Computed values

Q: What does HSE give for an isolated sheet of SnPt2O6?
A: The calculated widest DOS gap near the Fermi level EF is 3.519 eV and the calculated electronic gap between occupied and empty levels is 3.519 eV.

Task: estimate the GGA-PBEsol result for Y2Pt2Bi (space group P4/mbm, No. 127).
Answer: volume 22.1 Å³/atom

Task: estimate the HISS result for a neutral Pt vacancy (10-fold site) in Pt5SnSb (space group P4/mmm) (28-atom cell).
Answer: N(E) within ~0.4 eV of EF 0.289 states/eV per atom

Q: What does r²SCAN give for a neutral W vacancy (site 1 of 3) in W3MoC2 (space group P2/m) (36-atom cell)?
A: The N(E) within ~0.4 eV of EF is 0.474 states/eV per atom.

Q: What does GGA-PBEsol give for the HfAgZn (10-10) surface (space group P-62m, No. 189) (20.1 Å film)?
A: The WF is 4.20 eV.

Q: What does GGA-PBEsol give for CdSnHg2Se4 (space group Pmn21) (remark: doubtful)?
A: The harmonic mean of the directional hole effective masses is 0.798 m_0.

Task: estimate the EAM (force field) result for the Ti2Al3 (100) surface (space group I4/mmm, No. 139) (8.3 Å film).
Answer: surface energy per unit area 1.24 J m-2

Q: What does HSE12 give for RhBiS (space group P213, No. 198)?
A: The calculated widest DOS gap near the Fermi level EF is 1.114 eV and the calculated electronic gap between occupied and empty levels is 1.114 eV.

Q: What does rVV10 give for PbSi2Ge3 (space group C2221, No. 20)?
A: The formation enthalpy is 0.17 eV atom⁻¹.

Q: What does GGA-PBEsol give for Co4RhNiAl6 (space group Imm2)?
A: The ρ is 6.617 g/cm^3, the mean distance to the closest neighbouring atom is 2.450 Å, the a is 4.049 Å, the lattice parameter b is 5.705 Å, the unit cell dimension c is 12.15 Å and the average distance between Rh and its 8 nearest neighbours is 2.509 Å.

Q: What does HISS give for a neutral indium vacancy (10-fold site) in Sr2Ag3In6 (space group P31m, No. 157) (33-atom cell)?
A: The N(E) within ~0.4 eV of EF is 0.370 states/eV per atom.

Q: What does HSE give for the BaAu2SnSb (100) surface (space group I-4m2, No. 119) (7.1 Å film)?
A: The WF is 3.95 eV.

Task: estimate the r²SCAN+D3(BJ)+SOC result for a neutral Sb vacancy in Au4GaSnSb2 (space group I4/mmm) (32-atom cell, from the pure elements) (remark: doubtful: it includes the strain energy of another functional's geometry).
Answer: defect formation energy 1.40 eV

Q: What does r²SCAN give for a (110)-oriented film of HoPO4 (about 10 Å thick, with S for the outermost O)?
A: The maximum site-projected spin moment is 3.944 μ_B.

Task: estimate the r²SCAN result for a silver dopant on a magnesium site (next to 4 Mg and 12 Zn) in Mg3IrZn8 (space group P3m1, No. 156) (1 in 9).
Answer: ΔE_sub -0.01 eV

Q: What does GGA-PBEsol give for a neutral Cs-on-Au antisite in Cs2AuCuSe2 (space group C2/m) (36-atom cell)?
A: The calculated widest DOS gap near the Fermi level EF is 1.489 eV and the calculated electronic gap between occupied and empty levels is 1.489 eV.

Task: estimate the PET-OMAD-S (machine-learned potential) result for ZrRh5In4 (space group P4/mmm).
Answer: softest optical mode frequency at q = 0 (negative if unstable) 52.57 1/cm

Q: What does r²SCAN+SOC give for the Y5IrZn4 (110) surface (space group P4/mmm, No. 123) (9.9 Å film)?
A: The N(E) within ~0.2 eV of EF is 0.763 states/eV per atom.

Task: estimate the PET-OMat-S (machine-learned potential) result for TiZnBi (space group I4/mmm).
Answer: volume 21.1 Å³/atom

Q: What does N12-SX give for the La2ScZn (110) surface (space group P4mm, No. 99) (10.0 Å film)?
A: The N(E) within ~0.2 eV of EF is 0.728 states/eV per atom.

Task: estimate the SG4 result for the HgTl (110) surface (space group Pm-3m, No. 221) (5.3 Å film).
Answer: surface energy per unit area 0.34 J m-2

Task: estimate the WC result for neutral phosphorus on the aluminum site (site 2 of 3) in In3Al3PSb5 (space group P3m1, No. 156) (36-atom cell, from the pure elements).
Answer: defect formation energy 1.69 eV

Q: What does HSE give for a germanium dopant on a cadmium site in MgCdZn2O4 (space group I-4, No. 82) (1 in 5)?
A: The calculated widest DOS gap near the Fermi level EF is 2.081 eV and the calculated electronic gap between occupied and empty levels is 0.000 eV.

Task: estimate the PBEsol+DMFT result for the Sc2RhZn (110) surface (space group Fm-3m, No. 225) (4.6 Å film).
Answer: largest local d moment surviving at long times in the paramagnet 0.024 μ_B, largest instantaneous d-shell magnetic moment 1.169 μ_B and quasiparticle mass renormalization 1.007